Formula & Space group & Theory & Remark & Result \\
\hline
S4 Sc2 Sr1 & I422, tetragonal & DD-r²SCANH & - & computed direct gap E$_{g}$,dir 3.365 eV \\
Mg6 S5 Se1 & C222, orthorhombic & PET-OMat-S (machine-learned potential) & without LO-TO splitting & highest phonon wavenumber at q = 0 (without LO–TO splitting) 367 1/cm \\